First-principles data

* Ta2S5 [Pbam]: WC computed direct band gap 0.586 eV
* InLiPI [R3m], at 1 GPa: HSE06@PBE computed E_gap 1.17 eV
* Ga4TeSe2S [P3m1]: PBE+D3(BJ) volume per atom 24.9 Å^3/atom
* Zn3PbSe2Te2 [Pm]: DFT-LDA (remark: doubtful: it includes the strain energy of another functional's geometry) formation energy -0.36 eV atom⁻¹